RbMgIrCl6 [P312] by DFT-PBEsol (remark: doubtful) => harmonic mean of the directional hole effective masses 3.197 mₑ
hexagonal Ti5Si3, Sb_Ti (15-fold site), substitution level 1/20 by DFT-r2SCAN => density of states within about 0.4 eV of the Fermi energy 0.709 states/eV per atom